Computed values

We ran r²SCAN ΔSCF on the point defect B_Be in alpha-beryllium oxide (charge -1, atom: B with 3 O at 1.53 to 1.56 Å and 2 Be at 1.84 to 1.85 Å, part of the defect) (remark: such values missed their lab check, which had only other elements) and found that its B 1s core-level shift with respect to B_Be in the +1 charge state is -4.78 eV, its initial-state component of the B 1s XPS chemical shift, referenced to boron substituting for beryllium in the +1 charge state is -4.22 eV and its final-state contribution to the B 1s core-level shift relative to B on the Be site in charge state +1 is -0.56 eV.